{"compound": "GaGeBi", "space_group": "R-3m", "method": "MACE-MPA-0 (machine-learned potential)", "elastic constant C44 [GPa]": 11.63, "Poisson's ratio (Hill average)": 0.360, "longitudinal speed of sound in a polycrystal [km/s]": 2.979, "transverse speed of sound in a polycrystal [km/s]": 1.394, "elastic Debye temperature [K]": 150.8}
{"compound": "Zn2In3AlO8", "space_group": "R-3m", "method": "r2SCAN", "volume [Å³ per atom]": 11.9}